DFT results

ErTl3Se3 in P21/m, monoclinic | r²SCAN | heat of formation: -1.11 eV/atom
Cr3Ta2Si in P63/mmc, hexagonal | r2SCAN+rVV10 | heat of formation: -0.30 eV/atom
Ta3YN6 in P21/m, monoclinic | r²SCAN | heat of formation: -1.30 eV/atom
Ru16FeSi15 in Fm-3m, cubic | r²SCAN | heat of formation: -0.62 eV/atom
Al4Ta2C5 in R-3m, rhombohedral | r²SCAN | heat of formation: -0.35 eV/atom
AlGeSe3 in P-31m, trigonal | r2SCAN+D4 | heat of formation: -0.62 eV/atom
L12 Pt3Ni | r²SCAN | heat of formation: -0.09 eV/atom
Sc4AsS2 in Cmcm, orthorhombic | r²SCAN | heat of formation: -1.68 eV/atom
GaCu2S3 in Cc, monoclinic | r2SCAN+rVV10 | heat of formation: -0.58 eV/atom
lanthanum hafnium oxide pyrochlore | r²SCAN | heat of formation: -3.87 eV/atom
ScAgSe2 in P-3m1, trigonal | r2SCAN+rVV10 | heat of formation: -1.28 eV/atom
titanium sesquisulfide in C2/m, monoclinic | r²SCAN | heat of formation: -1.62 eV/atom
IrZn15O12S4 in Cm, monoclinic | r²SCAN | heat of formation: -1.28 eV/atom
Ba3MgSb2O9 in P63/mmc | HSE | heat of formation: -2.34 eV/atom
In2Ru in Fddd, orthorhombic | r²SCAN | heat of formation: -0.03 eV/atom
NbSe5 in Cmcm | r2SCAN+D4 | heat of formation: -0.48 eV/atom